Calculated properties

## PbSnZn2Sb4 (space group I-4, #82), at 3 gigapascals
r2SCAN results
density of states within about 0.2 eV of the Fermi level: 0.042 states/eV per atom

## NiRh2W (space group I4/mmm, #139)
PBEsol results
elastic constant C13: 242.2 GPa
elastic constant C33: 448.2 GPa
elastic constant C44: 168.5 GPa
Poisson's ratio (Hill average): 0.302
longitudinal speed of sound in a polycrystal: 5.870 km/s
transverse speed of sound in a polycrystal: 3.125 km/s

## PbRhNb (space group F-43m, #216)
RPA@r²SCAN results
energy of formation: -0.23 eV/atom

## Zn4CdSe2Te3 (space group R3m, #160)
HSE06 results
calculated band gap: 1.12 eV